Calculated properties

1. Zr$_{2}$Ge, (101) film, thickness ≈ 10 Å, Si substituted for the outermost Ge: AM05 electronic DOS in a window of about ±0.2 eV centered on the Fermi energy 0.795 states/eV per atom
2. tetragonal Ir$_{2}$CoZn [I$\bar{4}$m2], (100) slab, 7.4 Å slab: DFT (PBEsol) (remark: doubtful) electronic DOS in a window of about ±0.2 eV centered on the Fermi energy 1.200 states/eV per atom, spin polarisation of the electronic states near the Fermi level -5.44 %, maximum local spin moment 1.438 μB
3. SnSi3 [P3m1], As substituting for Sn (site 2 of 2), 1 in 8: DFT (PBEsol) ΔE$_{sub}$ 0.02 eV
4. Ba2ZrTiO6 [Fm-3m], Sb substituting for Ti, 1 in 4: DFT-LDA (remark: doubtful) net magnetic moment of the simulation cell (spin only) 0.119 μB, maximum local spin moment 0.024 μB
5. trigonal WMo$_{2}$S$_{3}$Se$_{3}$ [P3m1], tellurium at the selenium position (TeSe) (site 2 of 3), 1 in every 12 substituted: PBE0-1/3 computed largest E$_{g}$ near the Fermi energy 1.966 eV, computed electronic gap between occupied and empty levels 1.966 eV
6. orthorhombic Nb$_{4}$Ir$_{3}$Rh [Pmmm], neutral iridium vacancy (VIr) (next to 2 Ir, 8 Nb and 2 Rh), supercell size: 32 atoms: r2SCAN meta-GGA mean radial shift ⟨Δr⟩ of the defect's first neighbours (negative if inward) -0.009 Å, displacement d$_{max}$ of the most displaced host atom 0.072 Å
7. monoclinic Mg$_{2}$NiBr$_{6}$ [C2/m], sheet, 1-layer-thick film: r²SCAN+D3(BJ) cleaving energy 0.21 J/m²
8. hexagonal TiIrGe [P$\bar{6}$m2], neutral titanium vacancy (VTi), supercell size: 36 atoms: HSE06 hybrid DFT (remark: doubtful: the average over energy may be far from the value at the Fermi level itself, and can even change the other way) electronic DOS in a window of about ±0.4 eV centered on the Fermi energy 0.503 states/eV per atom